Computed values

formula  case  functional  remark  charge state of lowest formation energy with EF at the silicon valence band edge [e]  equilibrium defect charge for the Fermi level at EC of Si [e]
regular Si-Si bond with added Cl near the SiO2/Si(001) interface (model 2)  1.9 Å into the Si from interface 1  TASK  one site in one model; shallow levels aren't counted; the passivant doesn't stay bonded at the defect; the defect moves or rebonds away from this site; includes a wider rearrangement of the stack  1  -1
V_O near the interfaces of a HfO2/SiO2 bilayer on Si(001)  2.1 Å into the amorphous SiO2 from interface 2, the first interface of SiO2 with HfO2, at a site bonded to 2 Si  HISS  one site in one model; shallow levels aren't counted; includes a wider rearrangement of the stack  2  0.00